Simulation summary

CaZr2SO8 [Cmmm] / GGA-PBEsol / softest optical mode frequency at q = 0 (negative if unstable) 30.39 cm⁻¹ / average electronic part of the relative permittivity 4.710 / long-wavelength index of refraction (isotropic average) 2.170
orthorhombic ordered Cd<sub>0.25</sub>Zn<sub>0.75</sub>S<sub>0.5</sub>Se<sub>0.5</sub> [Amm2] / r²SCAN / hole eff. mass (directional harmonic avg.) 0.376 m_0
monoclinic indium tantalum selenide (InTaSe<sub>4</sub>) [P2/c], +2% uniaxial deformation along [100] / rev-vdW-DF2 / calculated band gap E<sub>g</sub> 0.00 eV
tetragonal titanium rhodium silicide (Ti<sub>2</sub>RhSi<sub>2</sub>) [P4/mbm] / GGA-PBEsol / ΔH<sub>f</sub> -0.96 eV per atom